r2SCAN+U predicts that Na4CoRh3O8 in R-3m has an in-plane (ab) electron effective mass of 1.9 m₀ and an electron mass parallel to the c-axis of 1.8 m₀. r2SCAN+U+rVV10 predicts that TiH$_2$Br$_3$ in P6$_3$/mmc has an in-plane (ab) electron effective mass of 44 m₀ and an electron mass parallel to the c-axis of 3.0 m₀. r2SCAN+rVV10 predicts that C$_{16}$H$_{13}$N$_3$S$_2$ in P2$_1$ has an electron effective mass m$_e$* along the b direction of 2.7 m₀, an electron effective mass in a direction tilted 2 degrees from the a axis of 4.6 m₀ and an electron effective mass at 2° from the normal to the ab plane of 45 m₀. r2SCAN+U gives La$_2$TiVO$_6$ in P2$_1$/c an electron effective mass m$_e$* along the b direction of 1.5 m₀, an electron effective mass in a direction tilted 4 degrees from the a axis of 2.3 m₀ and an electron effective mass at 4° from the normal to the ab plane of 20 m₀. r²SCAN gives Li$_2$O in P4$_2$/mnm an in-plane (ab) electron effective mass of 0.51 m₀ and an electron mass parallel to the c-axis of 0.94 m₀. r2SCAN+rVV10 predicts that C8H8INO4S in P-1 has an electron effective mass in a direction tilted 24 degrees from the a axis of 3.9 m₀, an electron m* at 13° relative to [110] of 11 m₀ and an electron effective mass m$_e$* at 4° from c of 33 m₀. r2SCAN+rVV10 gives C$_{11}$H$_{17}$F$_3$N$_2$O$_2$ in P$\bar{1}$ an electron effective mass along [100] of 1.0 m₀ and an electron effective mass m* parallel to the reciprocal axis b* of 44 m₀. r2SCAN+rVV10 gives NaSnP in P6$_3$mc an in-plane (ab) electron effective mass of 0.26 m₀ and an electron mass parallel to the c-axis of 0.49 m₀.